Computed values

crystal; space group; theory; bulk modulus B_0 [GPa]
tetragonal AlGeZr4; I422, no. 97; DFT-PBEsol; 117
orthorhombic O4Sn3Zn; Amm2, no. 38; MACE-MPA-0+D3(BJ) (machine-learned potential); 39
tetragonal AgCuInTe4Tl; I-4, no. 82; BEEF-vdW; 33
rhombohedral InSe2Y; R3m, no. 160; PET-OMat-S (machine-learned potential); 36
Ta8NiSi3; P422; MACE-MPA-0 (machine-learned potential); 237
orthorhombic Ag3Au3Hf2Zn3Zr; Imm2, no. 44; PET-OMat-S (machine-learned potential); 121
orthorhombic CO4Si; C222_1, no. 20; DFT (r2SCAN); 61
cubic CrN4Ti3; Pm-3m, no. 221; BEEF-vdW; 260